According to DFT (r2SCAN), the Σ13 (431)[-111] symmetric tilt grain boundary in bcc Mo (pulled along its normal at 0 K with the lateral lattice held, 40-site bicrystal 2.7 Å across at its narrowest with boundaries 13 Å apart, 450 eV cutoff, strain counted from the clean bicrystal's length, tension positive) has a tensile stress at 0% strain of 0.0 GPa, a tensile stress at 3% strain of 9.6 GPa, a tensile stress at 6% strain of 17.4 GPa, a tensile stress at 9% strain of 23.6 GPa, a tensile stress at 12% strain of 28.2 GPa and a tensile stress at 13.5% strain of 29.6 GPa.
At the RPBE level, the Σ3 (112)/[1-10] symmetric tilt boundary in body-centred cubic W (0 K tensile test along the boundary normal without Poisson contraction, 20-site bicrystal, smallest width 2.7 Å, boundary separation 13 Å, cutoff energy 450 eV, strain referenced to the pristine bicrystal length, tensile positive) shows a tensile stress at 18% strain of 41.5 GPa, a tensile stress at 21% strain of 43.4 GPa and a tensile stress at 21.75% strain of 43.8 GPa.
According to DFT (PBEsol), the Σ43 (335)[1-10] symmetric tilt grain boundary in fcc Cu (0 K tensile test along the boundary normal without Poisson contraction, 44-site bicrystal, smallest width 2.5 Å, boundary separation 12 Å, cutoff energy 450 eV, strain referenced to the pristine bicrystal length, tensile positive) (remark: the cell's two boundaries interact; not fully relaxed) has a tensile stress at 18% strain of 12.2 GPa.
At the RPBE level, a perfect crystal of hcp Ru (smallest cell, too small to slip, elongated along the normal to (11-22) at 0 K without lateral cell relaxation or shear, tensile stress counted positive) shows a tensile stress at 0% strain of 0.0 GPa, a tensile stress at 3% strain of 14.3 GPa, a tensile stress at 6% strain of 25.0 GPa, a tensile stress at 9% strain of 32.7 GPa, a tensile stress at 12% strain of 37.8 GPa and a tensile stress at 15% strain of 40.9 GPa.